Relaxed structures from a DFT study of IrCl3 adsorbed on Si-terminated IrSi(011) (axes b < a < c) precovered with 7.6 CH3 per nm²

They can include metastable forms and reference structures, such as a clean host or a free molecule. Learned potentials proposed many of the starting structures, and made any amorphous part.

A slab (C12Cl3H36Ir49Si48), relaxed in rev-vdW-DF2 with the first 48 atoms held:
148
Lattice="13.176 0 0 -5.5698 11.9409 0 0 0 25" pbc="T T F"
Si 6.923 2.416 6
Si -0.296 2.818 6
Si 2.237 5.401 6
Si 8.194 5.803 6
Si -2.449 8.386 6
Si 3.507 8.788 6
Si 6.04 11.371 6
Si -1.179 11.774 6
Ir 0.398 0.6 6.788
Ir 4.62 2.107 6.788
Ir 8.888 3.585 6.788
Ir -0.066 5.092 6.788
Ir 4.201 6.571 6.788
Ir 8.423 8.078 6.788
Ir -0.485 9.556 6.788
Ir 3.737 11.063 6.788
Ir 6.696 0.194 7.05
Ir 10.963 1.672 7.05
Ir 2.009 3.179 7.05
Ir 6.277 4.657 7.05
Ir -2.677 6.164 7.05
Ir 1.59 7.643 7.05
Ir 5.812 9.15 7.05
Ir -3.096 10.628 7.05
Si 2.703 0.961 7.837
Si 8.66 1.364 7.837
Si 11.193 3.947 7.837
Si 3.973 4.349 7.837
Si 6.506 6.932 7.837
Si -0.713 7.334 7.837
Si 1.82 9.917 7.837
Si 7.777 10.319 7.837
Si 12.434 0.724 8.916
Si 5.215 1.126 8.916
Si 7.747 3.709 8.916
Si 0.528 4.111 8.916
Si 3.061 6.694 8.916
Si 9.018 7.096 8.916
Si -1.625 9.68 8.916
Si 4.331 10.082 8.916
Ir 10.131 0.415 9.704
Ir 1.222 1.894 9.704
Ir 5.444 3.401 9.704
Ir 9.712 4.879 9.704
Ir 0.758 6.386 9.704
Ir 5.025 7.864 9.704
Ir -3.929 9.371 9.704
Ir 0.339 10.849 9.704
Ir 7.496 1.484 9.859
Ir 11.787 2.95 9.94
Ir 7.118 5.938 9.885
Ir -1.869 7.455 9.947
Ir 6.616 10.438 9.863
Ir 2.819 4.491 9.953
Ir 2.447 8.971 9.957
Ir -2.258 11.937 10.023
Si 3.497 2.289 10.692
Si 9.495 2.634 10.673
Si -1.208 5.25 10.694
Si 4.83 5.628 10.655
Si 7.309 8.228 10.652
Si 0.135 8.606 10.671
Si 2.639 11.25 10.667
Si -4.573 11.58 10.693
Si 6.054 2.339 11.83
Si 0.049 1.986 11.86
Si 8.577 4.975 11.873
Si 1.318 5.367 11.875
Si 3.87 7.924 11.868
Si -3.377 8.35 11.858
Si -0.811 10.898 11.88
Si 5.117 11.305 11.87
Ir 6.792 0.116 12.372
Ir 6.224 4.669 12.386
Ir 1.53 7.663 12.418
Ir 5.891 9.092 12.385
Ir 10.934 1.608 12.615
Ir 8.318 2.726 12.641
Ir 1.996 3.159 12.579
Ir 7.86 7.171 12.648
Ir 4.084 1.114 12.731
Ir -0.646 4.205 12.661
Ir 3.621 5.717 12.682
Ir -2.69 6.167 12.676
Ir -1.066 8.658 12.672
Ir 3.209 10.042 12.745
Ir -3.111 10.562 12.661
Ir 7.454 11.675 12.681
Si 4.318 3.426 13.4
Si 8.854 0.53 13.594
Si 10.245 3.855 13.641
Si -0.317 6.473 13.607
Si 5.639 6.888 13.606
Si 8.008 9.454 13.621
Si 0.945 9.794 13.62
Si 1.806 0.852 13.661
C 11.643 1.126 14.59
C 1.575 3.724 14.612
H -1.783 8.986 14.579
C -2.34 9.973 14.561
H 12.13 0.12 14.665
H 1.65 4.809 14.701
C 9.891 6.636 14.699
C 4.816 1.266 14.787
H -3.318 7.718 14.831
C 3.89 9.867 14.776
H 5.831 1.671 14.858
H -0.802 1.872 14.915
H 0.574 3.399 14.946
Ir 5.086 4.91 14.879
H 4.932 10.182 14.915
H -1.634 10.72 14.924
H 8.9 6.227 14.954
H 3.815 8.794 14.982
H 4.835 0.223 15.123
H 10.836 1.078 15.322
H 2.315 3.316 15.302
H -3.112 9.807 15.316
C 8.519 0.777 15.448
H -2.565 6.227 15.413
H 4.173 1.839 15.467
C 10.228 3.812 15.534
C -0.049 6.459 15.489
C 7.846 9.598 15.511
C 0.783 9.777 15.518
H 3.254 10.409 15.475
C 1.728 0.817 15.565
H 8.347 1.852 15.605
H 7.567 0.28 15.669
H 1.012 6.653 15.712
H 6.776 9.685 15.738
Cl 5.82 7.304 15.753
H -0.172 9.348 15.836
H 0.697 0.757 15.934
H 10.207 2.781 15.892
H 9.334 4.315 15.926
H -0.314 5.493 15.94
H 1.584 9.14 15.921
H -4.836 10.502 15.88
H -3.301 11.865 15.905
H 11.124 4.295 15.951
H -0.648 7.243 15.972
H 0.871 10.77 15.977
H 2.201 1.675 16.05
H 8.223 8.724 16.058
H 9.264 0.42 16.172
Cl 6.692 3.886 16.215
Cl 3.606 5.012 16.697

A slab (C12H36Ir48Si48), relaxed in rev-vdW-DF2 with the first 48 atoms held:
144
Lattice="13.176 0 0 -5.5698 11.9409 0 0 0 25" pbc="T T F"
Si 6.923 2.416 6
Si -0.296 2.818 6
Si 2.237 5.401 6
Si 8.194 5.803 6
Si -2.449 8.386 6
Si 3.507 8.788 6
Si 6.04 11.371 6
Si -1.179 11.774 6
Ir 0.398 0.6 6.788
Ir 4.62 2.107 6.788
Ir 8.888 3.585 6.788
Ir -0.066 5.092 6.788
Ir 4.201 6.571 6.788
Ir 8.423 8.078 6.788
Ir -0.485 9.556 6.788
Ir 3.737 11.063 6.788
Ir 6.696 0.194 7.05
Ir 10.963 1.672 7.05
Ir 2.009 3.179 7.05
Ir 6.277 4.657 7.05
Ir -2.677 6.164 7.05
Ir 1.59 7.643 7.05
Ir 5.812 9.15 7.05
Ir -3.096 10.628 7.05
Si 2.703 0.961 7.837
Si 8.66 1.364 7.837
Si 11.193 3.947 7.837
Si 3.973 4.349 7.837
Si 6.506 6.932 7.837
Si -0.713 7.334 7.837
Si 1.82 9.917 7.837
Si 7.777 10.319 7.837
Si 12.434 0.724 8.916
Si 5.215 1.126 8.916
Si 7.747 3.709 8.916
Si 0.528 4.111 8.916
Si 3.061 6.694 8.916
Si 9.018 7.096 8.916
Si -1.625 9.68 8.916
Si 4.331 10.082 8.916
Ir 10.131 0.415 9.704
Ir 1.222 1.894 9.704
Ir 5.444 3.401 9.704
Ir 9.712 4.879 9.704
Ir 0.758 6.386 9.704
Ir 5.025 7.864 9.704
Ir -3.929 9.371 9.704
Ir 0.339 10.849 9.704
Ir 3.333 0.018 9.948
Ir 7.505 1.478 9.858
Ir 11.789 2.954 9.938
Ir 7.121 5.952 9.896
Ir -1.866 7.449 9.931
Ir 2.413 8.915 9.93
Ir 6.619 10.436 9.948
Ir 2.82 4.489 9.954
Si 4.845 5.628 10.64
Si 3.486 2.286 10.687
Si 9.5 2.633 10.696
Si -1.19 5.253 10.698
Si 7.311 8.233 10.711
Si 0.143 8.593 10.695
Si 2.631 11.215 10.666
Si -4.544 11.595 10.659
Si 6.103 2.359 11.794
Si 3.865 8.047 11.829
Si 0.086 2.029 11.886
Si 8.595 4.998 11.896
Si 1.318 5.446 11.906
Si -3.322 8.391 11.868
Si -0.798 10.925 11.883
Si 5.133 11.398 11.897
Ir 6.777 0.164 12.39
Ir -3.122 10.689 12.42
Ir 6.264 4.688 12.491
Ir 3.662 5.747 12.64
Ir 7.45 11.684 12.639
Ir 4.09 1.159 12.733
Ir 10.98 1.706 12.668
Ir 8.316 2.717 12.672
Ir 2.012 3.215 12.674
Ir -0.64 4.249 12.69
Ir -2.671 6.209 12.665
Ir 7.908 7.256 12.722
Ir 1.634 7.691 12.728
Ir -1.037 8.68 12.667
Ir 5.832 9.202 12.703
Ir 3.19 10.215 12.682
Si 4.349 3.514 13.174
Si 5.627 6.877 13.277
Si 8.931 0.53 13.625
Si 1.807 0.826 13.637
Si 10.211 3.924 13.628
Si 8.214 9.539 13.609
Si 0.862 9.942 13.594
Si -0.346 6.479 13.662
C 11.693 1.503 14.688
C 4.791 1.684 14.731
C 1.727 3.734 14.743
C 9.979 6.816 14.658
C 2.377 7.546 14.748
H 5.886 1.717 14.78
H -0.563 2.082 14.811
H 1.722 4.822 14.819
H 8.888 6.729 14.847
H -2.908 7.861 14.809
H 3.325 8.084 14.832
C 5.353 9.585 14.779
H 11.923 0.453 14.931
H 4.268 9.696 14.925
H 2.572 6.503 15.035
H 5.812 10.53 15.09
H 0.779 3.358 15.151
H 4.399 0.829 15.298
H 4.396 2.582 15.255
H 10.965 1.858 15.418
H 2.537 3.361 15.384
H -2.708 6.202 15.411
H 5.703 8.785 15.446
C 0.479 10.191 15.447
C 8.815 0.391 15.521
C 1.78 0.708 15.539
C 9.775 3.934 15.485
H 1.667 7.967 15.465
C 8.372 9.489 15.508
H 8.947 4.639 15.641
C -0.316 6.338 15.567
H 0.246 11.249 15.63
H -0.396 9.588 15.729
H 9.411 2.943 15.775
H -3.747 9.55 15.8
H 2.672 11.43 15.763
H -3.256 11.723 15.796
H 0.759 0.633 15.934
H 8.265 1.253 15.932
H -0.928 5.482 15.881
H 7.95 8.56 15.916
H 9.785 0.318 16.027
H 2.278 1.542 16.045
H 0.693 6.174 15.956
H -0.716 7.248 16.039
H 7.847 10.339 15.965
H 1.316 9.913 16.103
H 10.603 4.206 16.157
